PBEsol predicts that Ba3Ti2S7 [I4/mmm] (at 0.5 GPa) has a cell length a of 4.720 Å, a cell parameter along the c axis of 24.90 Å, a density of 4.383 g cm⁻³, a mean nearest-neighbor separation of 2.578 Å, a d_min(Ba–first shell) of 3.082 Å and a longest center-to-vertex distance in the Ba coordination polyhedron of 3.356 Å.